Calculated properties

Compound & Symmetry & System & Method & Remark & Result \\
\hline
Cd$_2$OS(110) surface & Cmc2$_1$ & 3.5 Å film & PET-MAD-S 1.6 (machine-learned potential) & - & surface energy 0.42 J/m² \\
ordered Sn$_{0.2}$Ge$_{0.8}$S$_{0.2}$Se$_{0.8}$(11$\bar{2}$0) surface & R3m & 7.9 Å film & HISS & - & calculated band gap 1.55 eV \\
Pd$_4$Ni$_4$Pt & I4/mmm & - & PET-OMat-S (machine-learned potential) & - & formation energy 0.00 eV per atom \\
HfZrAg & P4/nmm & - & GGA-PBEsol & without LO-TO splitting & highest zone-center phonon frequency 178 cm⁻¹ \\
Ca$_6$SbP$_5$ & P31m & - & PET-OMat-S (machine-learned potential) & - & bulk modulus 48 GPa \\
hexagonal UPt$_3$ & - & - & LDA & - & net magnetic moment 0.27 μB per atom \\
MgIn$_2$Ga(110) surface & I$\bar{4}$m2 & 6.6 Å film & r²SCAN & - & surface energy 0.54 J/m² \\
FeNb$_2$S$_6$ & - & P substitutional on S (site 1 of 3) in a sheet, 1 in 18 & GGA-PBEsol & - & density of states within about 0.4 eV of the Fermi level 0.434 states/eV per atom; spin polarisation near the Fermi level -21.10 %; net spin moment of the cell 5.538 μB; largest spin moment on one atom 2.185 μB \\
Rh$_3$Al & P4/mbm & - & r²SCAN+SOC & - & density of states within about 0.4 eV of the Fermi level 0.809 states/eV per atom \\
Cu$_2$Cr$_3$SbSe$_8$ & R$\bar{3}$m & neutral Se vacancy (next to 3 Cr and 1 Cu), 28-atom cell & HSE & - & net spin moment of the cell 18.13 μB; largest spin moment on one atom 3.327 μB \\
CuBO$_2$ & I$\bar{4}$2d & - & r²SCAN & - & calculated band gap 1.13 eV \\
ordered Cs$_{0.25}$Rb$_{0.25}$K$_{0.5}$CaSb & I4mm & - & PET-OMat-S (machine-learned potential) & - & volume 41.3 Å³ per atom \\
Ir2ZnAl & Fm-3m & (110) surface, 10.6 Å film & WC & doubtful: it includes the strain energy of another functional's geometry & surface energy 2.31 J/m² \\
Cu2HfSe2Te & C2/m & (110) surface, 3.8 Å film & r²SCAN+rVV10 & - & calculated smallest direct gap 1.220 eV \\
Cu2CoBr4 & I-42m & (101) surface, 14.8 Å film & r²SCAN & - & net magnetic moment 0.43 μB per atom \\
ordered Sn$_{0.5}$Ge$_{0.25}$Si$_{0.25}$O$_2$ & P2/m & - & GGA-PBEsol & doubtful: the cell and its end members may not have kept one structure & energy of mixing from Ge3SiO8 and Sn3SiO8 in the P2/m structure 25.47 meV/atom \\